First-principles data

## Sc2Cu3 (space group I4/mmm)
MACE-MPA-0 (machine-learned potential) results
C44: 52.23 GPa
polycrystalline Poisson's ratio ν (Hill average): 0.292
longitudinal acoustic velocity (polycrystalline average): 5.103 km/s
polycrystalline transverse sound velocity: 2.765 km/s
elastic Debye temperature θD: 363.9 K

## Cs2CuAuCl6 (space group I4/mmm)
GGA-PBEsol results
elastic Debye temperature θD: 157.8 K